Task: estimate the PBEsol result for AgCuCl6 (#149) (remark: without LO-TO splitting).
Answer: highest phonon wavenumber at q = 0 (without LO–TO splitting) 265 1/cm